DFT results

clean InN(000-1)-2×2 with In adatoms, reaction GaCl3(g) → GaCl2* + Cl* (dissociative adsorption; GaCl2 goes to the In adatom and Cl to the N rest atom) at an adatom and the nearest rest atom (bare In and bare N), 1.30 nm² cell by r2SCAN+rVV10 => Ga-In distance at the transition state (a bond that the reaction forms) 2.62 Å, Cl-N distance at the transition state (a bond that the reaction forms) 2.19 Å, Ga-Cl distance at the transition state (a bond that the reaction breaks) 2.43 Å, lower bound on the transition state's imaginary frequency 552 cm-1